Simulation summary

According to DFT (LDA), P substituting for C (site 3 of 5) in SnSi4C5 in Cm (1 in 15) (remark: doubtful: it includes the strain energy of another functional's geometry) has a substitution energy of 1.96 eV.
According to DFT-PBE, Cd on the In site (Cd_In) in rhombohedral AuInSeTe in R3m (1 in 7) has a substitution energy of -0.29 eV.
At the DFT-PBE level, Cu substituting for Co in Co in Fm-3m (1 in 27) shows a substitution energy of 0.33 eV.
At the DFT (r2SCAN) level, V substituting for Mo in MoCrC2 in P63/mmc (1 in 8) (remark: doubtful: it includes the strain energy of another functional's geometry) shows a substitution energy of -0.54 eV.
At the PBE+D3(BJ) level, Cl substituting for Se in W2Mo2S7Se in P3m1 (1 in 4) shows a substitution energy of 0.71 eV.
According to MACE-MPA-0+D3(BJ) (machine-learned potential), I on the Te site (I_Te) (site 2 of 3) in monoclinic arsenic telluride in C2/m (1 in 18) has a substitution energy of -0.45 eV.
At the PET-OMAD-S (machine-learned potential) level, In on the Zn site (In_Zn) in orthorhombic lithium zinc antimonide in Cmc21 (1 in 8) shows a substitution energy of 0.48 eV.
According to SevenNet-0 (machine-learned potential), N on the O site (N_O) (site 5 of 5) in orthorhombic Ba2TiSnO6 (barium titanium tin oxide) in Pmm2 (1 in 24) has a substitution energy of 4.76 eV.